Simulation summary

At the vdW-DF-C09 level, BrMo$_2$S$_7$Zr$_2$ [Pm] (near pair) (remark: doubtful) shows a density of states within about 0.4 eV of the Fermi level of 0.327 states/eV per atom. When ZnS (R3m) is measured, a = 3.82, c = 28.08 Å (9R, hexagonal axes). At the DFT-PBE level, 9R-zinc monosulfide shows a lattice constant a of 3.843 Å and a lattice constant c of 28.32 Å. At the DFT-r2SCAN level, C substituting for N (next to 3 Nb and 3 Ta) in TaNb2V3N6 [P-6m2] (16.7% C) shows a density of states within about 0.4 eV of the Fermi level of 0.298 states/eV per atom. At the DFT-PBE level, the (010) surface of TiIrO4 [Cmmm] (12.9 Å film) (remark: doubtful: it includes the strain energy of another functional's geometry) shows a surface energy of 0.81 J/m2.